Simulation summary

With r2SCAN on rescaled PBEsol geometries, we obtain for a free-standing 1.13 nm thick (111) film of Pt (Fm-3m) (5 atomic layers, with 7.5 Cl atoms/nm² adsorbed in an ordered layer on the top face, 300 K, current along [1-21]) (remark: not checked against measurements; the adsorbed atoms are so close that they probably repel and overlap) a width-normalised Sharvin conductance GSh/W of 21.6 G₀/nm, a ballistic electrical conductance divided by cross-section area of 1.47 ×10¹⁵ S/m², a ballistic conductance per area normalized to the bulk value of 0.715, an electrical conductivity normalized to the bulk value for the same constant relaxation time of 0.476 and a G_bal/G_bal,clean along the same crystal direction of 0.833.